{"compound": "trigonal Mg3Y3PdCuAl", "space_group": "No. 143", "system": "neutral Pd-on-Y antisite (Pd_Y), supercell of 27 atoms", "method": "HSE06 hybrid DFT", "near-Fermi-level density of states (DOS, window half-width ≈ 0.4 eV) [states/eV per atom]": 0.561}
{"compound": "TaW6Mo", "space_group": "P4/mmm", "system": "Zr substituting for Ta, 1 in 4", "method": "DFT (PBEsol)", "near-Fermi-level density of states (DOS, window half-width ≈ 0.4 eV) [states/eV per atom]": 0.422}
{"compound": "hexagonal ZrMo2N3", "space_group": "No. 193", "system": "neutral Mo vacancy (V_Mo), supercell of 36 atoms", "method": "DFT (PBEsol)", "near-Fermi-level density of states (DOS, window half-width ≈ 0.4 eV) [states/eV per atom]": 0.387}
{"compound": "Ba5Bi3", "space_group": "P63/mcm", "system": "La substituting for Ba (14-fold site), 1 in 20", "method": "HSE06 hybrid DFT", "near-Fermi-level density of states (DOS, window half-width ≈ 0.4 eV) [states/eV per atom]": 0.418}
{"compound": "hexagonal MgCo6P4", "space_group": "No. 187", "system": "Sb dopant on a P site (Sb_P) (9-fold site), 1/12 substitution", "method": "r2SCAN+SOC", "near-Fermi-level density of states (DOS, window half-width ≈ 0.4 eV) [states/eV per atom]": 0.588}
{"compound": "tetragonal VCo2Ga3", "space_group": "No. 123", "method": "WC", "near-Fermi-level density of states (DOS, window half-width ≈ 0.4 eV) [states/eV per atom]": 0.668}
{"compound": "tetragonal CoNi2Ga3", "space_group": "No. 123", "system": "Pt dopant on a Co site (Pt_Co), 1/4 substitution", "method": "r2SCAN meta-GGA", "near-Fermi-level density of states (DOS, window half-width ≈ 0.4 eV) [states/eV per atom]": 0.386, "DOS spin polarization near E_F [%]": -9.19, "total magnetic moment per cell [μ_B]": 3.976, "maximum local spin moment [μ_B]": 1.254}
{"compound": "rhombohedral Nb3Mo3AgAl", "space_group": "No. 146", "system": "Re dopant on a Mo site (Re_Mo), x_Re = 16.7%", "method": "DFT (PBEsol)", "near-Fermi-level density of states (DOS, window half-width ≈ 0.4 eV) [states/eV per atom]": 0.962}
{"compound": "BaSrGe3", "space_group": "C2/c", "method": "rev-vdW-DF2", "near-Fermi-level density of states (DOS, window half-width ≈ 0.4 eV) [states/eV per atom]": 0.481}
{"compound": "tetragonal VTaO4", "space_group": "No. 119", "system": "neutral vanadium vacancy (Vac_V), supercell of 30 atoms", "method": "r2SCAN+D3(BJ)", "near-Fermi-level density of states (DOS, window half-width ≈ 0.4 eV) [states/eV per atom]": 0.107, "DOS spin polarization near E_F [%]": 99.60, "total magnetic moment per cell [μ_B]": 5, "maximum local spin moment [μ_B]": 1.064}
{"compound": "rhombohedral Nb2NiAl3", "space_group": "No. 166", "method": "SOGGA", "near-Fermi-level density of states (DOS, window half-width ≈ 0.4 eV) [states/eV per atom]": 0.637}
{"compound": "Hf2TaSe6", "system": "two-dimensional structure", "method": "DFT-LDA", "remark": "doubtful", "near-Fermi-level density of states (DOS, window half-width ≈ 0.4 eV) [states/eV per atom]": 0.397}
{"compound": "monoclinic MgRuPb2O6", "space_group": "No. 12", "system": "Sb dopant on a Pb site (Sb_Pb), 1/6 substitution", "method": "r2SCAN+rVV10", "near-Fermi-level density of states (DOS, window half-width ≈ 0.4 eV) [states/eV per atom]": 0.197, "DOS spin polarization near E_F [%]": 78.41, "total magnetic moment per cell [μ_B]": 7, "maximum local spin moment [μ_B]": 1.487}
{"compound": "tetragonal TiRu5Si4", "space_group": "No. 123", "system": "Bi dopant on a Si site (Bi_Si) (site 2 of 2), 1/16 substitution", "method": "DFT (PBEsol)", "near-Fermi-level density of states (DOS, window half-width ≈ 0.4 eV) [states/eV per atom]": 0.307}
{"compound": "rhombohedral Ag3GaBi3S8", "space_group": "No. 166", "system": "neutral Bi vacancy (V_Bi), supercell of 30 atoms", "method": "DFT (PBEsol)", "near-Fermi-level density of states (DOS, window half-width ≈ 0.4 eV) [states/eV per atom]": 0.484}
{"compound": "SrCa2Ga2", "space_group": "P4/mbm", "system": "K substituting for Sr, 1 in 6", "method": "r2SCAN meta-GGA", "remark": "doubtful", "near-Fermi-level density of states (DOS, window half-width ≈ 0.4 eV) [states/eV per atom]": 0.656}
{"compound": "La2Ag3Cu2", "space_group": "C2/m", "system": "neutral La vacancy, 28-atom cell", "method": "r2SCAN meta-GGA", "near-Fermi-level density of states (DOS, window half-width ≈ 0.4 eV) [states/eV per atom]": 0.551}
{"compound": "PdAu2Cu4Sn5", "space_group": "P3m1", "method": "vdW-DF-cx", "near-Fermi-level density of states (DOS, window half-width ≈ 0.4 eV) [states/eV per atom]": 0.412}
{"compound": "monoclinic Rh2Co8Pt", "space_group": "No. 12", "method": "r2SCAN meta-GGA", "near-Fermi-level density of states (DOS, window half-width ≈ 0.4 eV) [states/eV per atom]": 0.830, "DOS spin polarization near E_F [%]": -67.15, "maximum local spin moment [μ_B]": 2.071}
{"compound": "Ru2PtGa3", "space_group": "P4/mmm", "method": "MVS", "near-Fermi-level density of states (DOS, window half-width ≈ 0.4 eV) [states/eV per atom]": 0.421}
{"compound": "ScIrGa2", "space_group": "P21/m", "system": "Ta substituting for Sc, 1 in 8", "method": "DFT (PBEsol)", "near-Fermi-level density of states (DOS, window half-width ≈ 0.4 eV) [states/eV per atom]": 0.546}
{"compound": "orthorhombic Ta2NbMo9", "space_group": "No. 71", "method": "DFT (PBEsol)", "near-Fermi-level density of states (DOS, window half-width ≈ 0.4 eV) [states/eV per atom]": 0.509, "Voigt–Reuss–Hill shear modulus [GPa]": 115.1, "Young's modulus E in the Hill approximation [GPa]": 301.2, "ω_max(Γ) of the simulation cell [cm^-1]": 259.3, "alloy formation enthalpy from the Fm-3m parent compounds NbMo3 and TaMo3 [meV per atom]": -0.246, "Poisson's ratio ν_H in the Hill approximation": 0.308}
{"compound": "cubic TiRhCu4", "space_group": "No. 216", "system": "neutral Ti-on-Rh antisite (Ti_Rh), supercell of 24 atoms", "method": "HSEsol", "near-Fermi-level density of states (DOS, window half-width ≈ 0.4 eV) [states/eV per atom]": 0.546}
{"compound": "Sc5SiTe4", "space_group": "I4/m", "system": "Ge substituting for Si, 1 in 4", "method": "MGGAC", "near-Fermi-level density of states (DOS, window half-width ≈ 0.4 eV) [states/eV per atom]": 0.518}
{"compound": "Zr5CSb3", "space_group": "P63/mcm", "system": "Na substituting for Zr (17-fold site), 1 in 20", "method": "r2SCAN meta-GGA", "near-Fermi-level density of states (DOS, window half-width ≈ 0.4 eV) [states/eV per atom]": 0.461}
{"compound": "ZrNb2V3Ir2", "space_group": "C2", "method": "AM05", "near-Fermi-level density of states (DOS, window half-width ≈ 0.4 eV) [states/eV per atom]": 0.862}
{"compound": "hexagonal CaYPd6", "space_group": "No. 187", "system": "neutral Ca-on-Pd antisite (Ca_Pd) (site 2 of 2), supercell of 24 atoms", "method": "r2SCAN meta-GGA", "near-Fermi-level density of states (DOS, window half-width ≈ 0.4 eV) [states/eV per atom]": 0.326}
{"compound": "monoclinic TaMo4Si3", "space_group": "No. 15", "system": "neutral Si vacancy (V_Si) (next to 8 Mo and 2 Ta), supercell of 32 atoms", "method": "DFT (PBEsol)", "near-Fermi-level density of states (DOS, window half-width ≈ 0.4 eV) [states/eV per atom]": 0.630}
{"compound": "rhombohedral Zr3Ag3S8", "space_group": "No. 166", "method": "DFT-LDA", "near-Fermi-level density of states (DOS, window half-width ≈ 0.4 eV) [states/eV per atom]": 0.288}
{"compound": "orthorhombic technetium tribromide", "space_group": "No. 59", "method": "rVV10", "near-Fermi-level density of states (DOS, window half-width ≈ 0.4 eV) [states/eV per atom]": 0.960}
{"compound": "monoclinic Rh4Ge3Si", "space_group": "No. 6", "system": "Pb dopant on a Ge site (Pb_Ge) (site 3 of 3), 1/12 substitution", "method": "N12", "near-Fermi-level density of states (DOS, window half-width ≈ 0.4 eV) [states/eV per atom]": 0.456}
{"compound": "rhombohedral Mg2CrMn3S8", "space_group": "No. 166", "method": "r2SCAN meta-GGA", "near-Fermi-level density of states (DOS, window half-width ≈ 0.4 eV) [states/eV per atom]": 0.365, "DOS spin polarization near E_F [%]": 76.36, "maximum local spin moment [μ_B]": 3.732}